ZnCu2SiSe3S (Cm, #8) / DFT-HSE06 / computed minimum vertical gap between the valence and conduction bands 1.78 eV / mass per unit volume 4.92 g/cm³ / formation energy with respect to competing phases 10 meV per atom